{"formula": "full-Heusler Co2FeAl", "case": "for T = 300 K", "xc": "r2SCAN meta-GGA", "median free path of the heat carriers [nm]": 43, "κ-weighted median phonon speed [km s⁻¹]": 3.5, "median lifetime of heat-carrying phonons [ps]": 13}
{"formula": "Pr3WO6Cl3", "sg": "P63/m, no. 176", "xc": "r2SCAN meta-GGA", "mean onsite force constant of the praseodymium atoms [N/m]": 164, "mean onsite force constant of the tungsten atoms [N/m]": 675, "mean onsite force constant of the oxygen atoms [N/m]": 217, "mean onsite force constant of the chlorine atoms [N/m]": 76}
{"formula": "CaLaAl3O7", "sg": "Cmm2, no. 35", "xc": "r2SCAN meta-GGA", "static ε_r": 11.6}
{"formula": "SrY2Si3O10", "sg": "P-1, no. 2", "case": "free holes", "xc": "HSE06 + spin-orbit coupling", "remark": "The holes are so heavy that they may hop rather than move in bands, which the calculation assumes", "Seebeck coefficient at 600 K and a carrier concentration of 1e+18 cm⁻³ [μV K⁻¹]": 778, "Seebeck coefficient at 600 K and a carrier concentration of 1e+19 cm⁻³ [μV K⁻¹]": 580, "Seebeck coefficient at 600 K and a carrier concentration of 1e+20 cm⁻³ [μV K⁻¹]": 382, "Seebeck coefficient at 600 K and a carrier concentration of 1e+21 cm⁻³ [μV K⁻¹]": 186}